* NiGa2Se4 (space group I-42m): r²SCAN highest spin moment of any atom 1.279 μ_B
* Sr2IrNiO6 (space group Fm-3m): LDA highest spin moment of any atom 1.663 μ_B
* CrAlH6 (space group R-3): HSE03 highest spin moment of any atom 2.415 μ_B
* K2CoF2Br2 (space group C2/m), (001)-plane biaxial strain: +2%, cell clamped out of plane: optB88-vdW highest spin moment of any atom 2.562 μ_B